DFT results

Within DFT-PBEsol, CaCN2 [R-3m] is found to have a lowest ω_opt(Γ) (< 0 if imaginary) of 249.1 cm-1.

MgPbBi2 [P4/mmm] was studied in PET-OMat-S (machine-learned potential), where its lowest ω_opt(Γ) (< 0 if imaginary) equals 20.58 cm-1.

Within EAM (force field), L10 FeNi [P4/mmm] (+1% biaxial strain in the (001) plane) is found to have a lowest ω_opt(Γ) (< 0 if imaginary) of 387.5 cm-1.

Within PBE+D3(BJ), ordered AlSe0.75S0.25 [P3m1] is found to have a lowest ω_opt(Γ) (< 0 if imaginary) of 23.02 cm-1.